[DFT-r2SCAN] Ba2Mn2CP2 [C2/m]: energy of formation = -0.77 eV per atom